## CoCp(CO)2 adsorbed on amorphous SiO2 with 4.1 OH per nm², adsorbed as the whole molecule, 0.69 per square nanometre
r2SCAN+rVV10 results
remark: one small patch, and a learned potential made the glass; the surface is metastable, as it has a lower form
deformation energy of the surface: 0.08 eV
deformation energy of the adsorbate: 0.03 eV
interaction energy of the deformed adsorbate and surface: -1.01 eV
nonlocal dispersion term of the adsorption energy: -0.45 eV